Task: estimate the mBEEF result for Cd4LaY (F-43m) (on the lattice of Mg4LaY).
Answer: computed electronic band gap 0.00 eV